DFT results

When the point defect $\mathrm{Cd_{In}}$ (site 3 of 3) in In$_{6}$NPAs$_{4}$ [C2, no. 5] (1 out of 24) is calculated with LDA (remark: doubtful: it includes the strain energy of another functional's geometry), the substitutional energy is 0.84 eV.

When the (001) surface of Se [Cmcm] (11.3 Å film) is calculated with HSEsol, the E$_{vac}$ − E$_{F}$ is 4.89 eV. Experiment gives Se (grey, P3121) a work function of 5.9 eV.

We ran PET-MAD-S 1.6 (machine-learned potential) on Ba5Ga [P4/mmm] (remark: without LO-TO splitting) and found that its highest optical phonon frequency at Γ is 106 1/cm.

When the (010) face of Ga$_{2}$Ge$_{2}$O$_{7}$ [C2/m, no. 12] (d$_{slab}$ = 12.8 Å) is calculated with HSE12, the E$_{vac}$ − E$_{CBM}$ is 4.38 eV.

We ran HSE on the neutral point defect $\mathrm{O_{i}}$ in BaAg$_{2}$F$_{8}$ [I422, no. 97] (pure-element reservoirs, 33-atom supercell) and found that its formation enthalpy is 1.89 eV.

We ran r²SCAN on the (100) face of Ta$_{2}$MoSi$_{2}$ [P4/mbm, no. 127] (d$_{slab}$ = 6.5 Å) and found that its E$_{vac}$ − E$_{VBM}$ is 4.55 eV.

When the (110) face of La$_{2}$Ni$_{3}$Si$_{2}$ [C2/m, no. 12] (d$_{slab}$ = 10.4 Å) is calculated with r2SCAN+rVV10, the DOS within ~0.2 eV of E$_{F}$ is 0.696 states/eV per atom.

We ran mBEEF on the point defect $\mathrm{Br_{S}}$ in rhombohedral beta-CuCNS (1 out of 8) (remark: doubtful: it includes the strain energy of another functional's geometry) and found that its substitutional energy is 3.23 eV.

When the neutral point defect $\mathrm{S_{Se}}$ (next to 2 Cu and 2 In) in Cu$_{2}$InSe$_{2}$S [Cc, no. 9] (cell size N$_{atoms}$ = 36) is calculated with BEEF-vdW, the DOS within ~0.4 eV of E$_{F}$ is 0.498 states/eV per atom.

When the (110) face of ordered TlBr$_{0.8}$I$_{0.2}$ [C2/m, no. 12] (d$_{slab}$ = 8.9 Å) is calculated with mBEEF, the computed minimum direct band gap is 3.244 eV.

We ran HSE on the point defect $\mathrm{Ga_{Al}}$ in HfRuCoAl [F$\bar{4}$3m, no. 216] (1 out of 8) and found that its substitutional energy is 0.52 eV.

We ran MACE-MPA-0+D3(BJ) (machine-learned potential) on Ag$_{2}$TlAlS$_{4}$ [I$\bar{4}$, no. 82] and found that its average volume per atom is 22.9 Å³ per atom.

We ran HISS+SOC on the (110) Zr₂Pt₂AlBi surface [I4̄2d, #122] (t_film = 4.5 Å) (remark: doubtful: the gap is so narrow that the bands may be crossed or inverted) and found that its computed minimum direct band gap is 0.186 eV.

We ran HSE on the (110) face of Sc$_{2}$RuCo [P4/mmm, no. 123] (d$_{slab}$ = 8.8 Å) and found that its computed electronic band gap is 0.00 eV.

When Co substituting for Pt in MnPtCu2 [P4/mmm] (1 in 8) is calculated with SevenNet-l3i5 (machine-learned potential), the substitutional energy is 0.93 eV.

We ran HSE on a slab cut parallel to the (10$\bar{1}$0) plane of La$_{6}$AlSb$_{2}$ (about 7 Å thick, orientation given in the ordered crystal's axes, with yttrium in place of the outermost lanthanum) and found that its computed electronic band gap is 0.00 eV.

When the neutral point defect $\mathrm{Pd_{i}}$ in Pd$_{3}$S$_{4}$ [Fd$\bar{3}$m, no. 227] (cell size N$_{atoms}$ = 56) is calculated with r2SCAN+rVV10, the DOS within ~0.4 eV of E$_{F}$ is 0.407 states/eV per atom.

We ran LDA on MgCdZn$_{4}$S$_{6}$ [Cm, no. 8] and found that its computed electronic band gap is 1.95 eV.

We ran GW (G0W0@r2SCAN) on Cu2HgSiS4 [Pmn21] and found that its computed max. energy gap near E$_{F}$ is 1.048 eV and its computed gap between the highest occupied and lowest unoccupied levels is 1.048 eV.

When the (101) face of IrCoGe$_{4}$ [P4/mmm, no. 123] (d$_{slab}$ = 13.3 Å) is calculated with r2SCAN+rVV10 (remark: doubtful: the cells may differ in a second way, such as a distortion that only some of them made, so their differences needn't come from the stated change), the surface formation energy is 1.12 J m⁻².

When RhNi$_{3}$ [Pmmn, no. 59] is calculated with HSE (remark: doubtful: it includes the strain energy of another functional's geometry), the E$_{form}$ is -0.07 eV per atom.

When the (100) face of Tl$_{2}$CdGeS$_{4}$ [I$\bar{4}$2m, no. 121] (d$_{slab}$ = 11.5 Å) is calculated with r²SCAN, the surface formation energy is 0.21 J m⁻².

We ran PBEsol+DMFT on Mn$_{2}$Cl$_{2}$BrI [Cm, no. 8] and found that its largest long-lived d-shell local moment in the paramagnetic state is 4.879 μ_B and its largest equal-time local magnetic moment of any d shell is 4.891 μ_B.

When the point defect $\mathrm{Si_{Ga}}$ (site 1 of 3) in a sheet of ordered In$_{0.25}$Ga$_{0.75}$Se (Si doping level: 16.7%) is calculated with HSE, the computed max. energy gap near E$_{F}$ is 1.642 eV and the computed gap between the highest occupied and lowest unoccupied levels is 0.000 eV.

We ran BEEF-vdW on the (110) face of TaW$_{5}$Mo$_{4}$ [P4/mmm, no. 123] (d$_{slab}$ = 4.5 Å) (remark: doubtful: it includes the strain energy of another functional's geometry) and found that its surface formation energy is 3.07 J m⁻².

We ran r²SCAN on BaMgO2 [Pnma] and found that its electron effective mass is 0.56 m_0.

When the point defect $\mathrm{Be_{Ga}}$ (site 2 of 3) in InGa$_{6}$As$_{7}$ [Imm2, no. 44] (1 out of 12) is calculated with GGA-PBEsol, the substitutional energy is 0.63 eV.

We ran GAM on the (100) face of PdAg$_{2}$ [Pnma, no. 62] (d$_{slab}$ = 11.5 Å) (remark: doubtful: it includes the strain energy of another functional's geometry) and found that its surface formation energy is 0.90 J m⁻².

We ran HSE on the neutral point defect $\mathrm{V_{S}}$ (site 3 of 8) in MgCd$_{4}$Zn$_{3}$S$_{8}$ [Pm, no. 6] (pure-element reservoirs, 32-atom supercell) (remark: doubtful: it includes the strain energy of another functional's geometry) and found that its formation enthalpy is 3.49 eV.

When the (0001) face of MnAu$_{3}$ [P6$_{3}$/mmc, no. 194] (d$_{slab}$ = 9.4 Å) is calculated with HSE (remark: not the ground state), the E$_{vac}$ − E$_{F}$ is 4.82 eV.

When MgS [P42/mnm] is calculated with HSE, the E$_{form}$ is -1.53 eV per atom. In experiments on MgS (Fm-3m), the formation enthalpy is -346 kJ/mol (298.15 K).

When GaSiTe$_{4}$ [I$\bar{4}$, no. 82] is calculated with HSE, the DOS within ~0.4 eV of E$_{F}$ is 0.556 states/eV per atom.